First-principles data

When CoTlSi (P21/m) is calculated with optB86b-vdW (remark: doubtful: it relaxed to a cell whose proportions differ from the given one's by over 8%), the formation enthalpy is 0.01 eV per atom.
We ran DFT-LDA on Cs4PdPtH4 (Cmmm) and found that its mh* (harmonic average over directions) is 0.726 mₑ, its mixing energy relative to Cs2PdH2 and Cs2PtH2 in the I4/mmm structure is -0.423 meV per atom and its Γ-point frequency of the computational cell's topmost phonon branch is 2048 cm-1.
When Sr5SSe4 (I4/mmm, no. 139) is calculated with r2SCAN meta-GGA (remark: doubtful), the CBM effective mass is 0.40 mₑ.
When SnGe2Pb2 (Cm) is calculated with r2SCAN meta-GGA, the density of electronic states g(E) within roughly 0.2 eV on either side of the Fermi level is 0.129 states/eV per atom.
When MgPt2In (I4/mmm, no. 139) ((001)-plane biaxial strain: -3%) is calculated with r2SCAN meta-GGA, the cell parameter a is 4.057 Å, the c lattice constant is 7.765 Å, the density is 13.75 g/cm³, the mean nearest-neighbour (NN) spacing is 2.808 Å, the smallest first-neighbour distance of magnesium is 2.808 Å and the d_max from Mg to its first coordination shell is 2.869 Å.
When NbPO5 (P4/nmm) (+1.6% biaxial strain in the (100) plane) is calculated with r2SCAN+D3(BJ)-ATM, the strain energy is 4.640 meV per atom and the mean in-plane stress σ∥ (positive = tensile) is 3.687 GPa.
When K3NaZn2Se4 (Cm) is calculated with DFT-LDA, the atomic volume is 26.2 Å^3/atom.
We ran HSE06 hybrid DFT on AlZr3 (P-6m2) and found that its formation enthalpy is -0.11 eV per atom.